First-principles data

Na2BaSrB2O6 (space group Cm, #8)
functional: HSE06
lattice parameter a: 9.387 Å
b: 5.486 Å
cell parameter along the c axis: 6.160 Å
density ρ: 4.139 g/cc
mean nearest-neighbour (NN) spacing: 1.750 Å
conventional-cell β: 100.7 deg

RbRuO2 (space group C2/c), at 1.5 GPa
functional: r2SCAN
lattice parameter a: 7.298 Å
b: 9.336 Å
cell parameter along the c axis: 5.051 Å
density ρ: 4.766 g/cc
mean nearest-neighbour (NN) spacing: 2.169 Å
average of the 2 shortest interatomic distances from the O site: 1.950 Å

HfO2 (space group P42/nmc, #137), uniaxial strain ∥ [110]: +1.6%
functional: HSE06
lattice parameter a: 3.578 Å
cell parameter along the c axis: 5.142 Å
density ρ: 10.62 g/cc
mean nearest-neighbour (NN) spacing: 2.058 Å
minimum first-shell distance around O: 2.058 Å
maximum distance from O to its first-shell neighbors: 2.610 Å
experiment: unstrained HfO2 (tetragonal, P42/nmc): density = 10.1 g/cm³

Hf2ZrSiC4 (space group P3m1, #156), P3m1 configuration, 40% heteroatomic pairs
functional: HSE06
lattice parameter a: 3.504 Å
cell parameter along the c axis: 10.98 Å
density ρ: 7.458 g/cc
mean nearest-neighbour (NN) spacing: 2.053 Å

Lu3AlO6 (space group Cmc21, #36), +3.6% isotropic strain within the (100) plane
functional: HSE06
lattice parameter a: 8.532 Å
b: 11.27 Å
cell parameter along the c axis: 5.476 Å
density ρ: 8.176 g/cc
mean nearest-neighbour (NN) spacing: 1.997 Å
minimum first-shell distance around Lu: 2.193 Å

InSnO3 (space group P-31m, #162), -2.4% isotropic strain within the (0001) plane
functional: r2SCAN
lattice parameter a: 5.358 Å
cell parameter along the c axis: 6.751 Å
density ρ: 5.570 g/cc
mean nearest-neighbour (NN) spacing: 2.008 Å
minimum first-shell distance around O: 1.973 Å
maximum distance from O to its first-shell neighbors: 2.148 Å

AgF2 (space group Immm, #71), +1.5% isotropic strain within the (010) plane
functional: r2SCAN+D3(BJ)
lattice parameter a: 3.463 Å
cell parameter along the c axis: 5.520 Å
density ρ: 5.831 g/cc
mean nearest-neighbour (NN) spacing: 2.133 Å
minimum first-shell distance around Ag: 2.133 Å
maximum distance from Ag to its first-shell neighbors: 2.133 Å
experiment: unstrained AgF2 (Pbca): density = 5.942 g/cm³ (293 K)

Ti5Pt (space group Cmmm, #65), uniaxial strain ∥ [010]: +1%
functional: r2SCAN
lattice parameter a: 4.364 Å
b: 13.91 Å
cell parameter along the c axis: 3.260 Å
density ρ: 7.293 g/cc
mean nearest-neighbour (NN) spacing: 2.729 Å
minimum first-shell distance around Ti: 2.723 Å